| Formula | Space group | Theory | Result |
|---|---|---|---|
| LaNiAl2 | Pnma | r²SCAN | calculated band gap 0.00 eV |
| Mn3NiSi | Cm | r²SCAN | net moment 0.66 μB/atom |